1. CuTiPSe5 [P-1]: r2SCAN+rVV10 electron mass within layers 1.2 m_e, electron density of states mass 2.4 m_e, effective density of conduction states at 300 K 9.3e+19 per cm³, distance to the next conduction band 0.00 eV, hole mass 1.4 m_e, hole mass within layers 0.93 m_e
2. PbCdF6 [#148]: r2SCAN meta-GGA gap slope with pressure 25.5 meV/GPa, calculated gap slope with log volume -0.41 eV, calculated least direct gap slope with log volume -0.41 eV, hydrostatic bulk modulus 16.0 GPa
3. Rb2MnP4O12 [#14]: r2SCAN+U shifted to the HSE06 gap onset of direct absorption at 1 per μm 6.70 eV, calculated onset above band gap 1.13 eV, onset of direct absorption at 10 per μm 8.27 eV, direct absorption at 589 nm 0.00 per μm, efficiency of an ideal solar cell 0.5 μm thick by direct absorption 0.0 %
4. BaCa2Ga2Ge2 [Immm]: r2SCAN meta-GGA interband ε2 (0.5 eV) 5.1, interband ε2 (0.75 eV) 7.8, interband ε2 (1 eV) 7.7, interband ε2 (1.25 eV) 9.3, interband ε2 (1.5 eV) 13, interband ε2 (2 eV) 13
5. CaAg2SiTe4 [#23]: r2SCAN+rVV10 plasma frequency 0.53 eV, rms Fermi velocity 3.35 ×10⁵ m/s, resistivity times mean free path 625 ×10⁻¹⁶ Ω m², lowest plasma frequency 0.39 eV, highest plasma frequency 0.60 eV, resistivity times mean free path along best axis 522 ×10⁻¹⁶ Ω m²
6. K3Hg2PtO6 [#12]: r2SCAN meta-GGA site moments (Pt) 0.27 μB
7. Fe4Pd5Ag [#123]: r2SCAN meta-GGA interband ε2 (0.5 eV) 42, interband ε2 (0.75 eV) 26, interband ε2 (1 eV) 23, interband ε2 (1.25 eV) 24, interband ε2 (1.5 eV) 23, interband ε2 (2 eV) 20
8. Ti2CoIr2PdAl2 [#115]: r2SCAN meta-GGA states at Fermi level with spin-orbit coupling 0.44 per eV per atom
9. SbAs2 [#12]: r2SCAN+rVV10 elastic constant (C46) 4.3 GPa
10. Mn2Se3 [#12]: r2SCAN meta-GGA volume 21.6 Å³/atom
11. PuSnOSe2 [#129]: r2SCAN+rVV10 mean Bader basin volume (Pu) 18.4 Å³, mean Bader basin volume (Sn) 20.6 Å³, mean Bader basin volume (O) 11.2 Å³, mean Bader basin volume (Se) 29.8 Å³
12. CeCu2Zn3 [#191]: r2SCAN meta-GGA electrons per atom (filled shells, Zn 3d) 10, band centre from the Fermi level (filled shells, Zn 3d) -7.40 eV